theta-alumina, fluorine at the oxygen position, charge state 0, total spin 1/2, O site with CN = 3 (avg. O–Al 1.79 Å), point group ≈ Cs by r2SCAN on HSE06 geometries (remark: this charge is never the stable one) -> total net spin on aluminum atoms 0.61 electrons, total net spin on fluorine atoms 0.11 electrons, total net spin on oxygen atoms 0.28 electrons